{"compound": "cubic GaCuSc2", "space_group": "Fm-3m", "method": "r2SCAN meta-GGA", "average volume per atom [Å^3/atom]": 18}
{"compound": "Zr3CuC", "space_group": "Cmcm", "method": "r2SCAN meta-GGA", "reflectance trough wavelength [nm]": 470, "R at the reflectance dip [%]": 35}
{"compound": "La2CuAg3", "space_group": "Fmmm", "method": "r2SCAN meta-GGA", "average volume per atom [Å^3/atom]": 24}
{"compound": "monoclinic C14H18N2O5Zn", "space_group": "C2/c", "method": "r2SCAN+rVV10", "electron effective mass m* [m₀]": 5.50}